Simulation summary

Ge₂BiSbTe₆ (space group Cm) was studied in LDA (remark: doubtful: it includes the strain energy of another functional's geometry), where its formation enthalpy equals -0.09 eV/atom.
Within r2SCAN, Ti₆C₅Se (space group C2/m) is found to have a formation enthalpy of -0.95 eV/atom.
Within r2SCAN, VMoNi14 (space group Imm2) is found to have a formation enthalpy of 0.01 eV/atom.
SnSi₇C₂ (space group Cm) was studied in r2SCAN-L (remark: doubtful: it includes the strain energy of another functional's geometry), where its formation enthalpy equals 0.24 eV/atom.
Within r2SCAN+D3(BJ), SmS₂ (space group P4/nmm) (remark: doubtful: it includes the strain energy of another functional's geometry) is found to have a formation enthalpy of -1.91 eV/atom.
AlIn₂YSb₄ (space group I4/mmm) was studied in LAK (remark: doubtful: it includes the strain energy of another functional's geometry), where its formation enthalpy equals -0.14 eV/atom.
Mg₂Sb₂O₇ (space group C2/m) was studied in optB88-vdW, where its formation enthalpy equals -1.96 eV/atom.
Within SOGGA11, Cu₃V (space group P6₃/mmc) (remark: not the ground state) is found to have a formation enthalpy of 0.19 eV/atom.